Computed values

La1 Pd2 Sb2 Sr1 in P-3m1, #164 was studied in PBEsol, where its formation energy per atom equals -1.03 eV/atom.

Within r2SCAN+SOC, Hf2MoAg in P4/mmm is found to have a formation energy per atom of -0.10 eV/atom.

Within HSE06, Br4 Rb2 S1 in I4/mmm, #139 is found to have a formation energy per atom of -1.09 eV/atom.

Mn2 O6 Sn1 Zn1 in R3, #146 was studied in HSE06, where its formation energy per atom equals -1.67 eV/atom.